Computed values

1. gadolinium-doped AlN, hexagonal BN-like polymorph with planarity enforced, 8.33% cation-site doping, pinned to the wurtzite polymorph's (0001) surface mesh, biaxial in-plane strain of +3%, cation disorder from a single Al44Gd4N48 SQS: GGA-PBEsol (remark: not checked against measurements) relative energy with respect to the wurtzite film 189.6 meV per formula unit
2. hydroxylated (0001) slab of hexagonal La2O3 (OH coverage: 10.0 nm⁻²), surface O atom (bonded to H and 2 La, and to Hf of the adsorbate; level with the adsorbate-free surface's top heavy atom) beside the adsorbed product of the step O-H* + O-Hf(NMe2)3* → (O)2Hf(NMe2)2* + HNMe2 (earlier: Hf(NMe2)4 binds at O-H and loses NMe2 as HNMe2), adsorbate coverage of 0.83 per nm²: r²SCAN ΔSCF on r²SCAN+rVV10 geometries (remark: its lab check passed, but had no case like this; one of several forms of this termination; the surface is metastable, as it has a lower form; the substrate's O line converged slowly; the product may have lower forms) initial-state contribution to the substrate-referenced oxygen 1s binding-energy shift 1.45 eV